DFT results

Calculations on the (0001) surface plane of Pt2Bi3Sb [R-3] (4.0 Å film) with DFT-PBE (remark: doubtful: it includes the strain energy of another functional's geometry) yield a surface energy of 0.3 J/m².
With DFT-r2SCAN, we obtain for MgZnSn4O10 [Amm2] a computed largest gap near E_F of 1.802 eV and a computed ε(lowest unoccupied) − ε(highest occupied) of 1.802 eV.